Simulation summary

rigid-ion Morse (force field) run on CaZn2O3 [Immm] finished: lowest zone-center optical phonon frequency (negative if imaginary) = -52.23 cm⁻¹
HSE06+D3(BJ) run on CuC2NH2Br [P-1] (remark: without LO-TO splitting) finished: highest Γ-point phonon frequency = 3225 cm⁻¹
r2SCAN run on CuAlSTe [Cc], +3% biaxial strain in the (001) plane (remark: without LO-TO splitting) finished: highest Γ-point phonon frequency = 400 cm⁻¹
PBEsol run on In3GaNSb3 [R3m] finished: DOS within ~0.2 eV of EF = 0.197 states/eV per atom, G_VRH = 17.25 GPa, Hill-averaged Young's modulus = 46.45 GPa, single-crystal elastic constant C11 = 68.39 GPa, single-crystal elastic constant C12 = 40.87 GPa, single-crystal elastic constant C13 = 34.56 GPa